First-principles data

Formula & System & Method & Lower end of the Ru–Ru bond-length range [Å] & Maximum bond distance r_max(Ru–Ru) [Å] & Ru(surface)-O(adsorbate) bond distance [Å] \\
\hline
Ru(0001)-(2×2) with 0.25 ML of O in hcp sites & surface Ru atom (bonded to 9 Ru, and to O of the adsorbate; 1.2 Å below the adsorbate-free surface's top heavy atom) beside intact adsorbed acetone, coverage 0.99 per nm² & r2SCAN+rVV10 & 2.58 & 2.73 & 2.11 \\